Simulation summary

r²SCAN on r²SCAN+rVV10 geometries gives the reaction Hf-O + HF → Hf-F + H-O of one molecule with one Hf-O bond in Hf₂Si₂O₅N₂ in non-crystalline form (attack on Hf bonded to 2 N and 3 O, at one 2.04 Å bond chosen for a low-energy TS, the leaving O linking 3 Hf with angles of 100° and 143° to that bond) (remark: not checked against measurements; a learned potential made the glass; the search is unsure in glasses with a metal) a reactant complex energy with respect to the isolated molecule and the empty glass of -0.71 eV.
HISS + one-dimensional multiphonon theory with HSE06 coupling gives a Zn vacancy (V_Zn) in IGZO in P2/m (ordered cations, spin moment of 1 μB in the -1 charge state and 0 μB in the -2 charge state) (remark: one charge is never the lowest (negative U); such values missed their lab check badly, and real capture can be far faster) an electron capture cross section by direct multiphonon emission at 300 K for the defect in charge state -1 of 4.6e-19 cm².
harmonic transition-state theory on RPBE//rev-vdW-DF2 gives the reaction CH2C(O)CC(C)O* → CH2C(C)O* + CCO* on Mo(110) a log10(kf/s⁻¹) at 200 °C of 10.7, a log10(kf/s⁻¹) at 300 °C of 11.2, a log10(kf/s⁻¹) at 400 °C of 11.7 and a lg(k_rev/s⁻¹) at 300 °C, site-normalised, unit coverages of 4.1.
r²SCAN+rVV10 gives a parallel bilayer of boron phosphide on WS2 in AbA Ca stacking (registry given bottom first, anions in caps, strained to a shared lattice constant a) (remark: not checked against measurements) a VBM energy at K with the top-side vacuum level set to zero of -5.304 eV, a layer 1 character of the valence-band maximum (bottom layer = 1) of 7 %, a layer 2 character of the valence-band maximum (bottom layer = 1) of 93 %, an energy of the conduction band bottom at K with the top-side vacuum level set to zero of -4.196 eV, a CBM weight on layer 1 from the bottom of 4 % and a CBM weight on layer 2 from the bottom of 96 %.
transition-state theory on r²SCAN+rVV10 predicts that tricarbonyl(cycloheptatriene)molybdenum adsorbed on a full inhibitor layer of trimethoxy(propyl)silane (bound by Si(nPr)(OMe)3 + H* → SiC5H13O2* + CH4O; 2.8 per nm²) on amorphous SiO₂ with 4.1 OH/nm² (lateral cell area: 1.45 nm²) (remark: not checked against measurements; one patch of a glass that a learned potential made; the slab has a lower form; with estimated vibrations) has a log10(k_des/s⁻¹) for molecular desorption at 150 °C of 12.1.
rev-vdW-DF2 gives AlH(N(CH3)2) adsorbed on Al-terminated RuAl(100) a length of the Al–H bond in the adsorbed state of 1.75 angstrom.
HSE predicts that Ar migration by the interstitial mechanism in HfZrO4 in Pc (an ordered alloy, path: the lowest for long-range travel along one line, charge 0) (remark: depends on the cell's size; not checked against measurements) has an activation energy for migration of 1.56 eV.
transition-state theory on r²SCAN+rVV10 gives the reaction O-[C5H13O2Si]* + Hf(NMe2)4 → O-Hf(NMe2)3* + [C5H13O2Si]NMe2 (Hf(NMe2)4 = tetrakis(dimethylamido)hafnium) at a full inhibitor layer of trimethoxy(propyl)silane (bound by Si(nPr)(OMe)3 + H* → SiC5H13O2* + CH4O; 2.0 per nm²) on amorphous WO₃ surface bearing 4.1 OH groups per square nanometer, a model of the native oxide on W metal (at a gas pressure of 10 Pa, in a 1.46 nm² simulation cell) (remark: not checked against measurements; from a constrained structure, not a true saddle; its electronic state is in doubt; one patch of a glass that a learned potential made; with estimated vibrations) a log10 of the first-order pre-exponential factor for reaction of the adsorbed species in s⁻¹ at 250 °C of 13.1 and a log10 of the first-order rate constant for reaction of the adsorbed species, in s⁻¹, at 250 °C of -8.1.
LAK + Boltzmann transport with a constant relaxation time predicts that CaIrIn₄ in Pmma (r2SCAN-relaxed structure, b < c < a) (remark: the same calculation in r2SCAN missed its lab check on Hall coefficients for a constant mean free path) has a low-field ordinary Hall constant at 295 K for a field applied along the a direction (positive if hole-like) of 9.72 ×10⁻¹⁰ m³/C, a low-field ordinary Hall constant at 295 K for a field applied along the b direction (positive if hole-like) of 10.5 ×10⁻¹⁰ m³/C, a weak-field ordinary Hall constant at 295 K for a c-axis field (positive if hole-like) of 8.04 ×10⁻¹⁰ m³/C and an ordinary Hall coefficient R0 in the weak-field limit at 295 K, averaged over directions (negative for electron-like carriers) of 9.42 ×10⁻¹⁰ m³/C.
ωB97M-V/SMD//B3LYP-D4 with no outer waters gives the aqueous conversion of [InF5(H2O)]²⁻ (octahedral, singlet) to [InF5]²⁻ (trigonal bipyramidal, singlet) (balanced by liquid water) (remark: not checked against measurements) a standard Gibbs energy change (ΔG°, 25 °C) of 5.2 kJ/mol.
ωB97M-V with measured sublimation enthalpies gives IrF₆ + 3/4 Si₂H₆ → Ir + 3/2 SiF₄ + 9/4 H₂ (solid Ir, all other species gaseous) (remark: this method missed its lab check) a ΔH_298K for the reaction of -15.69 eV.
ωB97M-V/SMD//B3LYP-D4 gives the first transition state in the aqueous cleavage of the Si-H bond of Si(OSiH3)3-H (a cluster model of silicon's native oxide) by water (helped by ethylenediamine) (3 further explicit waters, etchant at 1 mol/L, associative path; at this point: Si-O forms and H transfer) a WBI(Si–H_leaving) of 0.82, an intrinsic atomic orbital (IAO) charge on the Si center of 1.61 e, an IAO atomic charge on the departing H atom of -0.23 e and a Si-O Wiberg bond order (forming bond) of 0.38.
ωB97M-V//r²SCAN+rVV10 predicts that the reaction H* + H* → H2(g) (recombinative desorption) with one atom from each of two neighbouring top atoms that aren't dimerised (SiH-H and SiH-H) on biaxially strained H-covered Si(001)-(2×1), ε = −1.5% (2.29 nm² slab cell) (remark: not checked against measurements) has an energy of reaction to the separated products of 0.30 eV, an E_rxn, adsorbed final state, no desorption of 0.24 eV and an energy of desorption of the gaseous product of 0.05 eV.
ωB97M-V//ωB97X-D3(BJ) gives gaseous TaFCl2 (name: dichlorofluorotantalum) (remark: a ground state's spin is unsure; spin-contaminated) a Ta 5d AO contribution to the ionized MO (vertical ionization) of 67 %, a Ta 6s AO contribution to the ionized MO (vertical ionization) of 28 % and an rms radius of the orbital vacated by ionization without geometry relaxation of 1.5 angstrom.
r²SCAN molecular dynamics predicts that one impact of a neutral 5 eV Cl atom on clean (111)-oriented copper surface (launched straight down at a 0 K slab, toward a spot 0.1 Å from the highest Cu atom, on a line 0.10 Å from a top Cu and 1.36 Å from another Cu 2.1 Å below the top) (remark: one trajectory, not a mean) has a maximum depth reached by the incident Cl (zero at the highest slab atom, positive into the slab) of -1.49 angstrom and a minimum projectile–Cu distance along the trajectory of 1.55 angstrom.
HSE gives BaMg₂Ge₂ in I4/mmm (r²SCAN geometry) a ρ₀λ product along a (constant mean free path approximation) of 69.2 ×10⁻¹⁶ Ω m², a ρλ along the c axis at constant λ of 73.9 ×10⁻¹⁶ Ω m² and a resistivity scaling figure of merit ρλ (constant-λ approximation, from orientation-averaged σ) of 70.7 ×10⁻¹⁶ Ω m².
RPBE//rev-vdW-DF2 gives surface decomposition of SiBr₄* to SiBr₃* + Br* on the Si termination of tetragonal-phase MoSi₂(112) (remark: not checked against measurements) a surface reaction energy ΔE, each adsorbate in its own cell of -1.53 eV.
rev-vdW-DF2 predicts that an ordered monolayer of the thiol C2H6S (R-SH → RS* + ½ H2, R = ethyl) on bare (0001)-oriented cobalt surface (remark: not checked against measurements; a small difference, which magnifies errors) has a reaction energy ΔEr per molecule inserted into the monolayer (from 3.81 to 4.76 molecules/nm², negative if downhill) of -1.8 eV and a reaction energy ΔEr per molecule inserted into the monolayer (from 4.76 to 5.44 molecules/nm², negative if downhill) of -1.5 eV.
harmonic transition-state theory on rev-vdW-DF2 predicts that cyclo[C(C(CH)(CH₃))CHCHC(CH₂)CHCH]_ad + O_ad → cyclo[C(C(C)(CH₃))CHCHC(CH₂)CHCH]_ad + OH_ad on the (101̄1) surface of Ru (remark: this method missed its lab check on barriers) has a log10(kf/s⁻¹) at 200 °C, per site at unit coverages of -0.8, a log10(kf/s⁻¹) at 300 °C, per site at unit coverages of 1.6, a log10(kf/s⁻¹) at 400 °C, per site at unit coverages of 3.4 and a lg(k_rev/s⁻¹) at 300 °C, site-normalised, unit coverages of 4.0.
HSE06 on r²SCAN+rVV10 geometries gives a slab model of the monoclinic ZrO₂ (001) surface (P21/c, free-standing, 4 cation layers) (27 Å² surface cell, 2 H₂O added to each of the top and bottom faces) (remark: not checked against measurements; sensitive to the arrangement of H) a magnitude of the vacuum-level offset between the two faces of 0.00 eV and an IP − IP_bare (each from the bulk valence band edge and averaged over both faces) of -1.26 eV.
GGA-PBEsol predicts that Bi ad-cluster of 5 atoms on Ti(0001) (lowest-energy flat-lying configuration) (remark: the program warned about an electronic state; the slab's magnetism may be an artefact) has a shortest Bi-Bi distance in the cluster of 3.19 angstrom, a nearest-neighbor distance to a surface Ti atom of 2.69 angstrom, a net spin magnetisation of the cluster by Hirshfeld partitioning of 0.0 μ_B and a cluster–substrate binding energy excluding the relaxation of the detached cluster (positive = bound) of 16.92 eV.
r²SCAN + harmonic transition-state theory predicts that near-interfacial V_O in an amorphous Al₂O₃/InGaZnO₄ bilayer, both layers amorphous (1.4 Å into the amorphous Al2O3 from interface 2, total charge +2, reaction: H in the O vacancy + H on a nearby anion → the vacancy + H2) (remark: one path at one site in one model; the end differs between HSE06 and r2SCAN; only H's modes are counted, with one too many at the saddle; no tunnelling; not checked against measurements) has a kH/kD for the reverse reaction at 125 °C of 0.9 and a kH/kD for the reverse reaction at 400 °C of 1.0.
r²SCAN+rVV10 predicts that the reaction O-Hf(NEtMe)3* + H2O → O-Hf(NEtMe)2(OH)* + HNEtMe (co-reactant's ligand exchange; following O-H* + Hf(NEtMe)4 → O-Hf(NEtMe)3* + HNEtMe; the grafted Hf is bonded to one O and one OH of the surface) on amorphous Ta₂O₅ with 4.7 OH/nm² (1.27 nm² slab cell) (remark: one patch of a glass that a learned potential made) has a d(H–N) at the TS (bond formed) of 1.47 angstrom, a d(Hf–O) at the TS (bond formed) of 2.27 angstrom, a d(O–H) at the TS (bond cleaved) of 1.11 angstrom, a d(Hf–N) at the TS (bond cleaved) of 2.24 angstrom and a lower-bound estimate of the transition structure's imaginary frequency of 485 1/cm.
GGA-PBEsol gives the band of the Al-O stretch of OH bonded to two Al (the lower in wavenumber of 2 such; 2 modes per cell) at the reacting site after the step O-H* + MoOCl4 → O-MoOCl3* + HCl on hydroxylated α-Al2O3(0001), with 15.3 bridging OH per nm² (1.4 nm² cell) (remark: not checked against measurements; the product may have lower forms; less sure, as it couples to atoms that were held) an IR band intensity per simulation cell (electric field along the surface normal) of 3.7 km/mol.